Computed values

Q: What does r2SCAN give for FeCuC [Pm]?
A: The ρ is 6.61 g/cc, the energy relative to the most stable decomposition products is 90 meV per atom, the E_coh is 5.30 eV per atom and the density of states at the Fermi energy is 0.35 per eV per atom.

Task: estimate the r2SCAN result for CuFe5N4 [C2/m].
Answer: ρ 5.86 g/cc, energy relative to the most stable decomposition products 241 meV per atom, E_coh 4.52 eV per atom and density of states at the Fermi energy 0.44 per eV per atom